r2SCAN ΔSCF on r2SCAN+rVV10 geometries predicts that an In atom (bonded to 3 Cl, and to 2 O of the surface) of intact adsorbed InCl3 on hydroxylated m-HfO2(-111) with terminal and bridging OH coverages of 2.3 and 2.3 nm⁻² (coverage 0.76 per nm²) (remark: not checked against measurements) has an In 3d5/2 binding energy shift relative to In bonded to 3 Cl in gas-phase InCl3 of -2.94 eV, an initial-state term of ΔEB(In 3d5/2) relative to In attached to 3 Cl in InCl3 gas of -1.64 eV and a final-state effect on the In 3d5/2 core-electron binding energy shift from In bonded to 3 Cl in gaseous InCl3 of -1.30 eV.

PBEsol ΔSCF on r2SCAN+rVV10 geometries predicts that an In atom (bonded to 3 Cl, and to Ir of the surface) of intact adsorbed InCl3 on bare Ir(111) (coverage 0.98 per nm²) (remark: not checked against measurements; at best metastable, as a reacted form is lower) has an In 3d5/2 BE shift from In with 3 bonded Cl neighbors in InCl3 vapor (WF of the adsorbate-free surface added) of -3.50 eV.

r2SCAN ΔSCF on r2SCAN+rVV10 geometries gives a surface In atom (bonded to 3 P, and to C of the adsorbate; level with the adsorbate-free surface's top heavy atom) beside the adsorbed product of the step ZnEt2 → ZnEt* + Et* on bare InP(110) surface (coverage 0.68 per nm²) (remark: its lab check passed, but had no case like this; the product may have lower forms) a XPS chemical shift of In 3d5/2 from the substrate component of -0.33 eV, an In 3d5/2 XPS shift due to initial-state effects, measured from the substrate's own peak of -0.59 eV and an In 3d5/2 core-level shift from the substrate line (final-state part only) of 0.26 eV.

HSE06 ΔSCF on r2SCAN+rVV10 geometries gives a surface In atom (bonded to 5 O, and to O of the adsorbate; 1.2 Å below the adsorbate-free surface's top heavy atom; In-O 2.10 to 2.34 Å, In-adsorbate O 2.33 Å) beside intact adsorbed HCOOH on hydroxylated bixbyite In2O3(111), with 3.4 bridging OH per nm² (coverage 0.56 per nm²) (remark: at best metastable, as a reacted form is lower) a XPS chemical shift of In 3d5/2 from the substrate component of 0.15 eV.